Simulation summary

We ran DFT (r2SCAN) on monoclinic Pd<sub>2</sub>Ag<sub>5</sub> (space group C2/m) and found that its average nearest-neighbor distance around Ag (CN = 12) is 2.861 Å.
We ran r2SCAN+rVV10 on tetragonal Fe<sub>4</sub>CoAl (space group P4/mmm) and found that its total magnetic moment per atom is 2.02 μB/atom.